First-principles data

formula; symmetry; case; theory; remark; result
P-substituted ZnSe (F-43m, Se-site dopant fraction 6.25%, dopant concentration 1.4×10²¹ cm⁻³); -; neutral dopants in a periodic supercell, undoped r2SCAN lattice parameters, without SOC; DFT (r2SCAN); not checked against measurements; Fermi level position below the valence band maximum of the undoped host at the same hole concentration with a jellium background 0.223 eV
α-cristobalite SiO2(101) at a single-silanol coverage of 4.9 groups/nm²; -; "etch step (*O)3SiF + HF(g) → (*O)2SiF2 + *OH (HF breaking the Si-O back bond; biaxially strained by +2%), computational cell spanning 1.70 nm² in the surface plane"; transition-state theory on HSE06-D3(BJ)//r2SCAN+rVV10 with a CCSD(T) cluster correction; "r2SCAN+rVV10 missed its lab check on barriers; a higher saddle may lie on the way"; "log₁₀ of the barrier-crossing rate (s⁻¹ per free site) from the gas phase at 250 °C and 1 Torr -7.7; log₁₀ of the barrier-crossing rate (s⁻¹ per free site) from the gas phase at 600 °C and 1 Torr -3.6; log10 of the forward rate constant (s⁻¹) at 25 °C, starting from the adsorbed reactant -16.1; log10 of the forward rate constant (s⁻¹) at 250 °C, starting from the adsorbed reactant -3.8; log10 of the forward rate constant (s⁻¹) at 600 °C, starting from the adsorbed reactant 2.8"
added Pd atom in a-TiB2; -; atom relaxed after insertion at the largest voids, unweighted mean over sites; PBEsol on r2SCAN geometries; "the same calculation in r2SCAN missed its lab check; a learned potential made the glass; the glass settled further at some sites; an estimate, as the glass settled further at some sites; single hops understate the barrier to diffusion"; transition-state solution energy for the easiest hop, relative to bulk palladium 1.32 eV
Ru60Al15N25 with an amorphous structure; -; melt-and-quench structure, atoms held fixed; PBEsol + Kubo-Greenwood; "the same calculation in r2SCAN missed its lab check on glasses; its elements have begun to separate, so it may depend on the cell's size; a learned potential made the glass"; resistivity at 0 K 163 μΩ-cm
Pca2_1 Hf0.5Zr0.5O2(111) ferroelectric capacitor with Ir(111) electrodes under short-circuit boundary conditions; -; 6 cation planes thick, ordered alloy, fcc Ir strained to fit the film, abrupt single-domain model, polarization counted from cubic fluorite, with 1/2 O added and 1/2 H added for each outermost cation at its top interface, at the top electrode; PBEsol with a finer k-mesh on r2SCAN+rVV10 geometries; "the same calculation in r2SCAN+rVV10 missed its lab check; includes any change in the interface's bonding"; n-type Schottky barrier for P away from the electrode relative to P toward it -0.31 eV
cubic TiN; Fm-3m, no. 225; open-type step running in the [11-2] direction on the (111) facet with titanium termination, (375) vicinal, unreconstructed one-layer step, 7.4 Å wide terraces, next-to-lowest PBEsol energy edge termination at midpoint chemical potentials, least-coordinated Ti having 2 neighbours, no excess of either element; RPBE on rescaled PBEsol geometries; "the same calculation in r2SCAN+rVV10 missed its lab check; the unreconstructed terrace may be unstable against steps"; "energy to form one repeat length of step edge 464 meV; step energy per unit length 88.5 meV/Å"
amorphous In-Ga-Zn oxide (In:Ga:Zn = 3:1:1); -; "O atom (of a hydroxyl; neighbours In at 2.10 Å (which has 6 O), In at 2.11 Å (5 O), In at 2.25 Å (6 O); H at 0.991 Å; 0.99 Å from the defect) at interstitial H (charge +1; as a hydroxyl; nearest metals In at 2.3 Å, In at 2.6 Å, In at 2.7 Å, In at 2.9 Å and In at 3.3 Å)"; DFT (r2SCAN); "such values missed their lab check; a learned potential made the glass; includes a lasting rearrangement of the glass"; "¹⁷O QCC (C_Q) -4.79 MHz; η (EFG) 0.34"
Si(111) bearing one H per top Si atom, following adsorption of 2.6 HCl per nm²; -; simulation cell with a 1.15 nm² cross-section parallel to the surface; r2SCAN+rVV10; "a rebuilt layer, which a real surface needn't reach; from a provisional projection"; "mean Si–Si back-bond ICOHP before modification (intact bonds, lifted surface Si bonded to 3 added Cl) -5.55 eV; average back-bond ICOHP after modification (intact bonds to Si only, lifted surface Si coordinated to 3 added Cl) -5.63 eV"
wurtzite GaN; P6_3mc, no. 186; substitutional indium on the gallium site adjacent to substitutional manganese on the gallium site (In_Ga–Mn_Ga), charge +1, spin 3/2, about C1 symmetry, nucleus: Ga with 4 N at 1.93 to 2.01 Å, 3.18 Å from the atom with the most spin; hybrid DFT (HSE06); the isotropic part lacks core polarization; "principal value of A(⁶⁹Ga) closest to zero 17.6 MHz; ⁶⁹Ga principal hyperfine coupling constant (second largest in magnitude) 17.8 MHz; ⁶⁹Ga principal hyperfine coupling constant (largest in magnitude) 20.9 MHz"
clean rhodium (111) surface; -; ordered monolayer of the carboxylic acid C11H5F17O2 (R-COOH → RCOO* + ½ H2, R = 1H,1H,2H,2H-perfluorodecyl), 3.22 molecules per square nanometre, with 2 in the computational cell; rev-vdW-DF2; -; "number of gauche torsions along the tails, Ng 0 per cell; average number of molecule–surface bonds 2 per molecule; mean d(O_mol–Rh_surf) 2.08 Å"
HfZrO4; Pc, no. 7; substitutional titanium on the hafnium site adjacent to a hydrogen interstitial defect (Ti_Hf–H_i), polar orthorhombic phase, Hf and Zr in alternate (001) planes, charge -2, spin 1/2, about C1 symmetry, nucleus: Zr with 7 O at 2.05 to 2.25 Å, 3.42 Å from the atom with the most spin; hybrid DFT (HSE06); -; "spin density integrated over the atom's Voronoi cell 0.002 electrons; local s-channel spin population (PAW-sphere projection) 0.001 electrons; Nd↑ − Nd↓ in the atom's PAW sphere 0.001 electrons"
cubic SrTiO3; Pm-3m; Gd on Sr's site, with the pure elements as reservoirs; rev-vdW-DF2 with HSE06 band edges; "the guest's 4f shell is frozen; not checked against measurements"; "formation energy (EF = Eg/2) -1.77 eV; defect charge state q (EF at midgap) 1 e"
the aqueous oxidation of the Si-Ge bond of Si(OH)3-Ge(GeH3)3 (a cluster model of SiGe) by H2O2; -; 3 further explicit waters, etchant at 1 mol/L, multistep oxidation; PBE0-D3(BJ)/SMD//B3LYP-D4; this method missed its lab check; "Gibbs free energy of the reactant complex relative to the separated reactants at 25 °C 8.6 kJ mol⁻¹; relative Gibbs energy of the intermediate adduct (25 °C, separated reactants taken as zero) 69.5 kJ mol⁻¹; free energy of the second transition state (formation of the Ge-O bond, cleavage of the Si-Ge and O-O bonds and hydrogen transfer) with respect to the isolated reactants at 25 °C 76.2 kJ mol⁻¹; G(product complex) − G(separated reactants) at 25 °C -429.0 kJ mol⁻¹"
amorphous In-Ga-O with In:Ga = 1:5; -; "O atom (bonded to 3 Ga; 3.52 Å from the defect) at an O vacancy (charge +2; the missing O was bonded to 2 Ga; nearest metals Ga at 2.7 Å, Ga at 2.7 Å, Ga at 2.9 Å, Ga at 2.9 Å and Ga at 3.4 Å)"; DFT (r2SCAN); "not checked against measurements; a learned potential made the glass; includes a lasting rearrangement of the glass; without the cell's charged background, about 0.2 eV higher per unit of positive charge; with the core hole its sign may differ"; "initial-state contribution to the O 1s binding energy shift from the average over O atoms in the defect-free film -0.04 eV; defect-induced initial-state shift in the O 1s binding energy of the same atom -0.22 eV"
c-BAs; -; substitutional titanium on the boron site (Ti_B), overall spin moment 0 μB when the defect charge is +1, 1 μB when it is 0, metastable arrangement when it is 0; HISS; it has rearranged away from the named sites; "mass-weighted lattice relaxation ΔQ between the +1 and 0 charge states 2.12 amu^½ Å; maximum atomic displacement between charge states +1 and 0 0.27 Å"
m-ZrO2; -; substitutional silicon on the zirconium site adjacent to substitutional titanium on the zirconium site (Si_Zr–Ti_Zr), charge -1, spin 1/2, about C1 symmetry, nucleus: Ti with 7 O at 2.01 to 2.37 Å and 1 Si at 2.84 Å, part of the defect and with the most spin; hybrid DFT (HSE06); -; "spin density integrated over the atom's Voronoi cell 0.903 electrons; local s-channel spin population (PAW-sphere projection) 0.005 electrons; Np↑ − Np↓ in the atom's PAW sphere 0.007 electrons; Nd↑ − Nd↓ in the atom's PAW sphere 0.868 electrons"
cubic Mo3Si; Pm-3n, no. 223; free-standing [110] nanowire (d = 0.64 nm), 15 atoms per unit cell, composition Mo11Si4; RPBE on rescaled r2SCAN geometries; "functionals differ widely on its moments; its moments gain little, and may vanish with more k-points"; Fermi-level DOS per atom 0.926 states/(eV atom)
gaseous IrCl(CO)3; -; name: tricarbonylchloroiridium; binary-encounter-Bethe (BEB) theory on G0W0 levels//ωB97X-D3(BJ); not checked against measurements; "kiz (Maxwellian, Te = 2 eV) 5.8e-16 m³/s; kiz (Maxwellian, Te = 3 eV) 4.3e-15 m³/s; kiz (Maxwellian, Te = 5 eV) 2.6e-14 m³/s; kiz (Maxwellian, Te = 10 eV) 1.3e-13 m³/s"
α-phase PdCl2(110); -; reaction Pd* + PEt3(g) → Pd(PEt3)* at a top Pd atom (originally bonded to 4 Cl), simulation cell with a 1.55 nm² cross-section parallel to the surface; r2SCAN+rVV10; not checked against measurements; ligand uptake energy (negative = exothermic) -1.68 eV
gaseous B(NCO)3; -; name: tris(isocyanato)borane; binary-encounter-Bethe (BEB) theory on Hartree-Fock orbitals with an ωB97M-V threshold; this method missed its lab check; peak total electron-impact ionisation cross-section 12.9 Å²
gaseous SbCl2(NHtBu); -; name: (tert-butylamido)dichloroantimony; PBE0-D3(BJ)//ωB97X-D3(BJ); "not checked against measurements; the ion is at best metastable"; adiabatic IP 8.22 eV
NbN; P-6m2; Pt migration by the vacancy mechanism, on Nb's site, paired with a vacancy of Nb; RPBE on r2SCAN geometries; the same calculation in r2SCAN missed its lab check; activation energy of diffusion at a fixed vacancy concentration 2.03 eV
amorphous InGaZnO4; -; reaction In-O + NH3 → In-NH2 + H-O of one molecule with one In-O bond, at one 2.09 Å bond picked for a low transition state, with the attacked In bonded to 5 O, and the leaving O to 1 Zn and 2 In at angles of 93° and 132° to the bond; r2SCAN on r2SCAN+rVV10 geometries; "barely checked against measurements; a learned potential made the glass; other bonds change too; probably about 0.2 eV too low, to judge by coupled cluster on molecules; the search is unsure in glasses with a metal; a higher saddle may lie on the way"; transition-state energy above the molecule's lowest state beside the bond 0.75 eV
single Mn adatom on bare C54-TiSi2(001); -; adsorption only, no surface reaction; DFT-PBEsol; "the same calculation in r2SCAN+rVV10 missed its lab check; rests on an intact structure that is metastable against reacting with the surface; the thin slab distorts; the surface is metastable, as it has a lower form"; adsorption energy relative to the isolated gas-phase atom (positive = exothermic) 3.08 eV
elementary step SiClI3* → SiI3* + Cl* on Si-terminated MoSi2(10-11) (hexagonal phase); -; -; harmonic transition-state theory on optB88-vdW//rev-vdW-DF2; "the same calculation in rev-vdW-DF2 missed its lab check on barriers; the surface itself rearranges"; "log10(kf/s⁻¹) at 200 °C 4.1; log10(kf/s⁻¹) at 300 °C 5.7; log10(kf/s⁻¹) at 400 °C 6.9; reactive sticking coefficient at 300 °C (log10) -4.7"
amorphous InGaZnO_x (In/Ga/Zn molar ratio 2/1/2); -; "O atom (bonded to 2 In and 1 Ga; 2.90 Å from the defect) at interstitial H (charge +1; as a hydroxyl; nearest metals In at 2.6 Å, In at 2.7 Å, Ga at 2.7 Å, In at 2.8 Å and In at 3.0 Å)"; DFT (r2SCAN); "not checked against measurements; a learned potential made the glass; without the cell's charged background, about 0.2 eV higher per unit of positive charge; with the core hole its sign may differ"; "initial-state contribution to the O 1s binding energy shift from the average over O atoms in the defect-free film -0.02 eV; defect-induced initial-state shift in the O 1s binding energy of the same atom 0.38 eV"
cubic RuSi; Pm-3m, no. 221; antimony diffusion via vacancies, on the Si sublattice, in a pair with one Si vacancy; DFT (r2SCAN); not checked against measurements; solute–vacancy binding energy (positive = attractive) 0.57 eV
HI* → H* + I* on Si-terminated tetragonal WSi2(112) with 14.5 preadsorbed F atoms per nm²; -; 1.24 nm² of surface per periodic cell; harmonic transition-state theory on r2SCAN+rVV10//rev-vdW-DF2; "the same calculation in rev-vdW-DF2 missed its lab check on clean surfaces' barriers; the layer has a lower arrangement that the search missed; the surface itself rearranges; counts from the reactant's rearranged layer; the top may be too high, as its layer is in a higher form than the reactant's; may include a further rebuilding of the surface"; log10(reaction probability per collision from the gas) at 300 °C, site blocking by the layer ignored -4.2
surface step Ir(cyclo[CH2CH2CHCHCH2CHCHCH])(C5H4Me)* → Ir(C5H4Me)* + cyclo[CH2CH2CHCHCH2CHCHCH]* on Ir(100); -; -; r2SCAN+rVV10//rev-vdW-DF2; "this method puts whole depositions too far uphill; an adsorbate's ring lies on the surface, and has nearly left its metal; close to its periodic image, so may depend on the cell's size"; reaction energy with each species adsorbed separately -0.81 eV
bixbyite In2O3; Ia-3, no. 206; substitutional osmium on the indium site (Os_In), charge +2, spin 3/2, on the In site with 6 O at a mean 2.18 Å, about S6 symmetry, nucleus: O with 4 In at 2.11 to 2.25 Å, 4.01 Å from the atom with the most spin, mean of 6 alike; r2SCAN on HSE06 geometries; -; "¹⁷O quadrupolar coupling constant CQ 1.68 MHz; spin density integrated over the atom's Voronoi cell 0.003 electrons"
surface reaction CH3NCHCCH2* → CH2CCHNCH2* + H* over θ-CuAl2(101) (Al/Cu termination); -; -; RPBE//rev-vdW-DF2; -; reaction barrier measured from the adsorbed reactant 1.44 eV
silicon dangling-bond site (two N and one O back-bonds) occupied by As, near the interface of a Si4O5N2 layer on Si(001); -; within non-crystalline Si4O5N2, 1.9 Å from interface no. 1; HISS; "one site in one model; one charge is only metastable; the same calculation in HSE06 missed its lab check"; Fermi energy relative to the Si VBM at which charge states 0 and -1 are equally stable 2.47 eV